DFT results

Task: estimate the r2SCAN+U result for TlScPuBr6 (P-31c).
Answer: field gradient Vzz (Tl) -1.39 ×10²¹ V/m², field gradient's asymmetry (Tl) 0.19, field gradient Vzz (Sc) -1.11 ×10²¹ V/m², field gradient's asymmetry (Sc) 0.53, quadrupole coupling size (Sc) 5.89 MHz and highest NQR line (Sc) 1.22 MHz

Q: What does DFT-r2SCAN give for orthorhombic In3Y3Zn2 (Cmcm)?
A: The plasma frequency is 2.55 eV, the rms Fermi velocity is 3.84 ×10⁵ m/s, the resistivity times mean free path is 30.7 ×10⁻¹⁶ Ω m², the lowest plasma frequency is 2.06 eV, the highest plasma frequency is 3.00 eV and the resistivity times mean free path along best axis is 22.8 ×10⁻¹⁶ Ω m².

Q: What does DFT-r2SCAN give for tetragonal Ca4Pd5Sc (P4/mmm)?
A: The reflectance (450 nm) is 44 %, the reflectance (550 nm) is 62 %, the reflectance (633 nm) is 72 % and the reflectance (650 nm) is 72 %.

Task: estimate the r2SCAN shifted to the HSE06 gap result for tetragonal CuF6Rb2 (I4/mmm).
Answer: refractive index at long wavelengths 1.67, electronic permittivity 2.79, refractive index at 589 nm 2.03, birefringence at long wavelengths 0.046, birefringence at 589 nm 0.449 and onset of direct absorption at 1 per μm 2.07 eV

Task: estimate the DFT-r2SCAN result for IrPt3Ge4 (Pm).
Answer: states at the Fermi level per eV per atom of its element (Ir 5d) 0.39, states at the Fermi level per eV per atom of its element (Pt 5d) 0.24, states at the Fermi level per eV per atom of its element (Ge 4s) 0.064 and states at the Fermi level per eV per atom of its element (Ge 4p) 0.16

Q: What does DFT-r2SCAN give for tetragonal rubidium niobate (P4mm)?
A: The electron mass (in the ab plane) is 0.36 m_e.

Q: What does r2SCAN+SOC give for monoclinic Ca6Se5 (C2/m)?
A: The valence spin splitting is 0.00 meV, the valence spin splitting coefficient α is 0.00 eV Å, the conduction spin splitting is 0.00 meV and the conduction spin splitting coefficient α is 0.00 eV Å.

Q: What does DFT-r2SCAN give for Li2HfPd2 (I4/mmm)?
A: The states at the Fermi level is 0.44 per eV per atom.